NaTbCl4 [P-1]
functional: HSE
remark: 4f levels left out
theoretical min. direct gap: 5.92 eV

MgFeF6 [C2], element: Li
functional: r²SCAN+U
V_avg for Li intercalation: 6.67 V
interstitial lithium storage capacity: 133 mAh/g